First-principles data

At the DFT (PBEsol) level, a free-standing 0.49 nm thick (110) film of cubic Ni (nickel) (Fm-3m, No. 225) (4 atomic layers) (remark: not checked against measurements) shows a formation energy per atom relative to the parent bulk crystal at 0 K of 0.726 eV atom⁻¹ and an excess energy per unit nominal surface area at 0 K of 2.74 J/m2.

According to r2SCAN ΔSCF on r2SCAN+rVV10 geometries, a C atom (bonded to 3 H and N; one of 2 alike) of intact adsorbed HNMe2 on fluorinated monoclinic HfO2(001), with 7.6 bridging F per nm² (coverage 0.95 per nm²) (remark: not checked against measurements; one of several forms of this termination; the surface is metastable, as it has a lower form) has a carbon 1s core-electron binding-energy shift relative to C bonded to 3 H and N in gaseous HNMe2 of 0.06 eV, an initial-state part of the C 1s shift (relative to C bonded to 3 H and N in gaseous HNMe2) of 1.32 eV and a final-state (screening) part of the C 1s shift (relative to C bonded to 3 H and N in gaseous HNMe2) of -1.26 eV.

At the HSE06 on r2SCAN geometries level, an O atom (bonded to 1 Ga and 2 Zn at 1.77 to 1.88 Å) in In-Ga-Zn oxide (amorphous, 2:3:1 metal atomic ratio) (defect-free, quenched sample 7) (remark: such values missed their lab check; a learned potential made the glass) shows a ¹⁷O quadrupole coupling constant (C_Q) of 4.44 MHz.

According to LAK on r2SCAN geometries, a Ga atom (neighbours O at 1.81, 1.83, 1.86 and 1.87 Å; nearest metal Zn at 3.13 Å; 6.2 Å from the defect) at an O vacancy holding one H (charge 0; as H on metal; the missing O was bonded to 2 Ga and 1 Zn; nearest metals Ga at 1.8 Å, Ga at 1.8 Å, Zn at 2.2 Å, Ga at 3.0 Å and Zn at 3.1 Å) in amorphous Ga-Zn oxide (Ga:Zn = 2:1) (remark: a learned potential made the glass; this form is never the stable one in HSE06) has a l = 0 component of the spin population in the atom's PAW augmentation sphere of 0.002 electrons, a p-orbital spin population in the atom's PAW sphere of 0.002 electrons and a local d spin magnetization in the PAW sphere of 0.000 electrons.

According to r2SCAN meta-GGA, Sc migration by the vacancy mechanism in ScAl (Pm-3m) (self-diffusion) (remark: not checked against measurements; the whole cell distorts, so it may depend on the cell's size; an upper bound; activation energies built on it missed their lab check) has a migration energy for three-dimensional diffusion of 1.52 eV.

According to ωB97M-V/SMD//B3LYP-D4, Si–N bond cleavage by H3PO4 together with H3O⁺ in the silicon nitride cluster model Si(NHSiH3)(OH)2-NHSiH3 in aqueous solution (3 further explicit waters, etchant at 1 mol/L, its parts already together, associative path) (remark: this method missed its lab check) has a complexation free energy at 25 °C (reactant complex minus separated reactants) of 21.0 kJ/mol, a relative Gibbs energy of TS1 (Si-O formation, 25 °C, separated reactants taken as zero) of 24.8 kJ/mol, a free energy of intermediate 1 (adduct) at 25 °C with respect to the separated reactants of -2.0 kJ/mol, a ΔG(IM2) relative to isolated reactants (adduct, T = 25 °C) of 2.1 kJ/mol, a Gibbs free energy of TS2 (Si–N bond cleavage) relative to the separated reactants at 25 °C of 13.0 kJ/mol and a Gibbs energy ΔG of the post-reactive complex relative to the reactants at infinite separation (25 °C) of -45.5 kJ/mol.

At the PBEsol ΔSCF on r2SCAN geometries level, Cl on the O site neighboring F on the O site in monoclinic zirconium oxide (charge 0, on the O site with 3 Zr at 2.05 to 2.16 Å, atom: Cl with 4 Zr at 2.46 to 3.13 Å, 1 F at 2.59 Å and 8 O at 2.72 to 3.06 Å, part of the defect) (remark: such values missed their lab check, which had only other elements) shows a Cl 2p core-level shift with respect to Cl_O in the +1 charge state of -0.30 eV.

At the DD-r2SCAN level, Zr on the Si site neighboring Zr on the Si site in α-quartz silicon dioxide (net spin 0 μB at charge 0 and 1 μB at charge -1, in a metastable form at charge 0) (remark: the same atoms are lower as another defect; the pair isn't bound at some charges; such values missed their lab check) shows a lattice relaxation energy in charge state 0, starting from the relaxed structure of charge state -1 of 2.03 eV, a S_HR in charge state 0, from the geometry of charge state -1 of 74, an energy of the effective phonon mode at charge 0, 1D configuration coordinate for the 0/-1 transition of 24 meV, a lattice relaxation energy in charge state -1, starting from the relaxed structure of charge state 0 of 2.02 eV, a S_HR in charge state -1, from the geometry of charge state 0 of 57 and an energy of the effective phonon mode at charge -1, 1D configuration coordinate for the 0/-1 transition of 31 meV.

According to r2SCAN meta-GGA, NbAl3 (I4/mmm) (D022 structure, in shear on (110) along [1-11], other stresses relaxed) has a lowest vibrational frequency of a small supercell strained 21% in shear (rigid translations removed, imaginary shown as negative) of -0.34 THz.

According to LAK on r2SCAN geometries, an H atom (neighbours Ga at 1.51 Å (which has 3 O); nearest O at 2.29 and 2.63 Å) at an O vacancy holding one H (charge +1; as H on metal; the missing O was bonded to 3 Ga; nearest metals Ga at 1.6 Å, Ga at 2.8 Å, Ga at 3.0 Å, Ga at 3.1 Å and Ga at 3.3 Å) in amorphous-phase Ga2O3 (remark: such values missed their lab check, which had only other elements; a learned potential made the glass) has a ²H NMR quadrupolar coupling parameter C_Q of 0.096 MHz and an asymmetry parameter η of the electric field gradient tensor of 0.07.

At the rev-vdW-DF2 level, an ordered monolayer of the carboxylic acid C11H5F17O2 (R-COOH → RCOO* + ½ H2, R = 1H,1H,2H,2H-perfluorodecyl) on clean aluminum (111) surface (2.42 molecules per nm², 1 per cell) shows a n(gauche) for the tail bonds of 0 per cell, an average number of bonds anchoring the adsorbate to the surface of 2 per molecule and an average length of the bonds between the molecule's oxygen and surface aluminum of 1.92 Å.

According to ωB97M-V/SMD//B3LYP-D4 with no outer waters, the neutral complex [ReO3(H2PO4)(H2O)2] in water (distorted octahedral, singlet, ligand bound by 1 phosphoryl O, protonated at phosphoryl O ×2; ligand, in any protonation state: phosphate) has a net atomic charge of rhenium from intrinsic atomic orbitals of 2.19 e, a H2PO4 ligand group charge from intrinsic atomic orbital analysis of -0.54 e, an average oxo ligand charge (IAO) of -0.63 e, an average intrinsic atomic orbital (IAO) charge per coordinated water molecule of 0.12 e and an IAO charge on the most positive H of 0.448 e.